IrLa2SrO6 in P21/c, no. 14, (010) slab, O termination above O and LaO | r2SCAN | tensile surface stress averaged over directions 0.8 N/m
α-AlF3 in R-3c, no. 167, hydrogen interstitial | HSE06 | zero phonon line (hole capture at charge 0) 6.86 eV | relaxation energy (hole capture at charge 0) 5.22 eV | emission peak if radiative (hole capture at charge 0) 1.65 eV | emission width at 300 K (hole capture at charge 0) 1.29 eV